{"compound": "SiOCH-like methylated a-SiO2 (2.8 Si-CH3/nm², 1.4 OH/nm²) after MoOCl4 has reacted with surface O-H to give surface O-MoOCl3 and release HCl", "system": "H2 adsorbed, lateral cell area: 1.45 nm²", "method": "transition-state theory on r²SCAN+rVV10", "remark": "not checked against measurements; one patch of a glass that a learned potential made; the reference surface relaxed to a lower form; the slab may have a lower form", "log10 of the prefactor of molecular desorption in s⁻¹ at 250 °C": 12.4, "log10(k_des/s⁻¹) for molecular desorption at 150 °C": 12.6, "log10(k_des/s⁻¹) for molecular desorption at 250 °C": 12.6, "log10(k_des/s⁻¹) for molecular desorption at 350 °C": 12.6, "log10(k_des/s⁻¹) for molecular desorption at 450 °C": 12.5}